The (11-20) surface of TaCuSi (space group P-62m) was studied in DFT (r2SCAN), where its surface energy per unit area equals 2.2 J/m2.
tetragonal CaPb4Te5 (space group No. 87) was studied in r2SCAN+rVV10, where its cell volume per atom equals 34 Å^3/atom.
ZnIrSbSeS (space group Pca21) (wavelength: 430, thickness: 500, diameter: 20, bias: 1.2, gap: HSE06, bands: semilocal) was studied in HSE06, with r2SCAN's spin-orbit correction, where its computed bandgap of the photodiode absorber equals 2.01 eV.
orthorhombic CdO3Ti (space group No. 62) (gap: HSE06, wavelength: 589, thickness: 500) was studied in r2SCAN with independent particles and HSE06's gap, where its polarization-dependent absorption edge shift equals 0.08 eV, its α at λ = 589 nm equals 0.00 per μm, its maximum theoretical power conversion efficiency (PCE) of a solar absorber layer 500 nm thick equals 0.1 %, its ion-clamped dielectric constant within the independent-particle approximation (IPA) equals 5.58 and its Abbe's number equals 16.9.
Within DFT (r2SCAN), orthorhombic Fe2O4Sr (space group No. 29) is found to have a K_0 of 68 GPa.
Within DFT (r2SCAN), tetragonal GaIn6 (space group No. 123) is found to have a shear modulus of elasticity of 4 GPa and a Young's modulus E of 11 GPa.
Within DFT (r2SCAN), a (10-11)-oriented surface of trigonal As8BaGa2K3Mn6 (space group No. 164) is found to have a surface energy per unit area of 0.8 J/m2.
Within DFT (r2SCAN), monoclinic Co4FeGa (space group No. 12) is found to have a net spin moment of 1.6 μ_B/atom.
monoclinic MoO4Pd2 (space group No. 13) was studied in DFT (r2SCAN), where its net spin moment equals 0.0 μ_B/atom.
Within DFT (r2SCAN), orthorhombic MgN3Zr2 (space group No. 71) is found to have a cell volume per atom of 12 Å^3/atom.
orthorhombic Na2Pb5Pt3 (space group No. 36) was studied in DFT (r2SCAN), where its net spin moment equals 0.0 μ_B/atom.
tetragonal AlFe5Ni4 (space group No. 83) was studied in DFT (r2SCAN), where its cell volume per atom equals 12 Å^3/atom.